* Ar diffusion along the Σ5 (210)[001] symmetric tilt grain boundary in fcc Rh: RPBE (remark: the same calculation in r2SCAN missed its lab check; may depend on the cell's width) minimum activation energy over directions, referenced to bulk diffusion -0.51 eV, minimum Q$_{gb}$ plus segregation energy, relative to lattice diffusion -2.83 eV
* Ru diffusion along the coincidence interface of Mo(110) with Ti-terminated TiN(111), matched at 14:13 surface cells, rotated by 0.8°, TiN strained by 0.2% and -2.7%: DFT-PBEsol (remark: the same calculation in r2SCAN missed its lab check; an idealized interface; may depend on the cell's width) minimum activation energy over directions, referenced to bulk diffusion 0.13 eV, minimum Q$_{gb}$ plus segregation energy, relative to lattice diffusion -0.46 eV
* rhenium grain boundary diffusion in fcc iridium at the Σ9 (221)[1-10] symmetric tilt GB: DFT-PBEsol (remark: the same calculation in r2SCAN missed its lab check; not relaxed in its magnetic state) minimum activation energy over directions, referenced to bulk diffusion -1.82 eV, minimum Q$_{gb}$ plus segregation energy, relative to lattice diffusion -1.96 eV
* Re diffusion along the coincidence interface of Rh(111) with Al-terminated α-Al2O3(0001), matched at 3:1 surface cells, rotated by 30°, Al2O3 strained by -2.2% and -2.2%: DFT-PBEsol (remark: the same calculation in r2SCAN missed its lab check; an idealized interface; not relaxed in its magnetic state; the cell's two interfaces act on each other across the thin layer) minimum activation energy over directions, referenced to bulk diffusion -0.83 eV, minimum Q$_{gb}$ plus segregation energy, relative to lattice diffusion -1.09 eV
* Mg diffusion along the Σ19 (331)[1-10] symmetric tilt grain boundary in fcc Al: DFT-PBEsol (remark: the same calculation in r2SCAN missed its lab check; may depend on the cell's width) minimum activation energy over directions, referenced to bulk diffusion -0.34 eV, minimum Q$_{gb}$ plus segregation energy, relative to lattice diffusion -0.56 eV